transition-state theory on optB88-vdW//r²SCAN+rVV10 predicts that the reaction HfCp(OMe)3 → C8H13HfO3* + H* (by C-H scission; HfCp(OMe)3 = (cyclopentadienyl)trimethoxohafnium) at a full inhibitor layer of acetylacetone (enol) (bound by Hacac → C5H7O2* + ½ H2; 2.5 per nm²), less one molecule per cell, on clean Ru(0001) (10 Pa gas pressure, 1.57 nm² cell) (remark: not checked against measurements; an unconfirmed saddle; other bonds change too; with estimated vibrations) has a k$_B$ T² d ln k/dT for the reaction from the adsorbed state at 250 °C of 0.79 eV, a log10 of the first-order rate constant for reaction of the adsorbed species, in s⁻¹, at 250 °C of 5.5, a common logarithm of the rate coefficient for the reverse process (per second) at 250 °C of 10.2 and a log10 of the reactive sticking probability at 250 °C of -6.0.
transition-state theory on HSE06-D3(BJ)//r²SCAN+rVV10 gives the reaction O-H* + SiH3Me → O-SiH2Me* + H2 (SiH3Me = methylsilane) on amorphous SiO$_2$ with 4.1 OH/nm² (10 Pa gas pressure, 1.45 nm² cell) (remark: r2SCAN+rVV10 missed its lab check on sticking probabilities; one patch of a glass that a learned potential made; the slab has a lower form) a k$_B$ T² d ln k/dT for the reaction from the adsorbed state at 250 °C of 1.48 eV, a log10 of the first-order rate constant for reaction of the adsorbed species, in s⁻¹, at 250 °C of -3.4, a common logarithm of the rate coefficient for the reverse process (per second) at 250 °C of -11.7 and a log10 of the reactive sticking probability at 250 °C of -13.7.